crystal  space group  system  theory  result  experiment
Ge1 O1 S3 Si1  P1, #1  -  MACE-MPA-0 (machine-learned potential)  speed of sound (shear waves, polycrystal) 2.495 km s⁻¹; θ_D^el 292.2 K  -
Ge3 Si2 Sn1(010) surface  Imm2, #44  6.1 Å thick hydrogen-passivated film  DFT (PBEsol)  electron affinity χ 3.36 eV  -
tantalum(IV) carbide (TaC)  F-43m, #216  (110) facet, d_slab = 3.4 Å  revPBE  work function φ 4.27 eV  TaC (Fm-3m): work function 3.7 eV (approximate, in vacuum)
AlGaN2  P3m1  neutral Ga-on-Al antisite (site 1 of 2), 32-atom cell, from the pure elements  SevenNet-l3i5 (machine-learned potential)  formation energy E_f 1.88 eV  -
C1 Hf1 N1 Zr1  R3m, #160  neutral V_N, 28-atom supercell, elemental reference states  DFT (PBEsol)  formation energy E_f 3.29 eV  -
Ag2 Au3 In5  Pm, #6  -  DFT (PBEsol)  N(E) within ~0.4 eV of E_F 0.332 states/eV per atom  -
Mo1 S4 W1  Pmma, #51  two-dimensional crystal, 1 monolayer  PET-MAD-S 1.6+D3(BJ) (machine-learned potential)  E_f -0.95 eV/atom  -
2H-plumbous iodide  -  two-dimensional crystal, 3L  r2SCAN+rVV10  IP 6.54 eV  -
Ge1 N4 Si2  Pm, #6  neutral V_Ge (site 2 of 2), cell size N_atoms = 28  DFT-LDA  mean outward displacement of first-shell atoms from the defect site -0.020 Å; maximum change in position of a host atom 0.191 Å  -
Cd1 O4 Sn3  Amm2, #38  two-dimensional crystal, 1 monolayer  PBE+D3(BJ)  calculated minimum direct energy gap 1.518 eV  -
N4 Nb2 S1 Se1 Y2  P-6m2, #187  C_N (3-fold site), with 25% carbon  DFT (PBEsol)  cell length a 3.684 Å; cell length c 12.88 Å; doped-site bond distance d_avg, averaged over the 3 nearest neighbours 2.130 Å; relative variation of the volume per atom 1.697 %  -
Pb2 Se1 Sn1 Te2(11-20) surface  P-3m1, #164  d_slab = 4.4 Å  r2SCAN meta-GGA  surface energy γ 0.20 J m⁻²  -
Bi2 Sb2 Se1 Te5  -  two-dimensional crystal  DFT (PBEsol)  enthalpy of mixing from the two-dimensional end members BiSbTe3 and BiSbSe3 of the same structure type 11.08 meV per atom  -
3C-aluminium nitride  -  -  revPBE  calculated largest gap near E_F 3.339 eV; calculated energy of the lowest unoccupied state relative to the highest occupied state 3.339 eV  band gap 5.4 eV (zincblende, indirect)
L10 PdPt  P4/mmm  (110) surface, 13.6 Å film  MACE-MPA-0 (machine-learned potential)  surface energy γ 1.92 J m⁻²  -
Fe1 Ni6 Pt1  Fm-3m, #225  Au_Pt, 1 in every 4 substituted  DFT (PBEsol)  N(E) within ~0.4 eV of E_F 1.180 states/eV per atom; DOS spin polarization near E_F -54.73 %; largest on-site spin moment 2.953 Bohr magnetons  -